{"compound": "Cu2ZnTe3", "space_group": "Imm2", "method": "r²SCAN+rVV10", "net magnetic moment [μB per atom]": 0.00}